When Bi on Si's site in β-Si3N4 (P63/m) (charge -2, spin 1/2, about Cs symmetry, nucleus: N with 2 Si at 1.67 Å and 1 Bi at 2.17 Å, 2.17 Å from the atom with the most spin) is calculated with r2SCAN on HSE06 geometries, the quadrupole coupling eQVzz/h of ¹⁴N is -1.48 MHz and the net spin on the atom (in its Voronoi cell) is 0.015 electrons.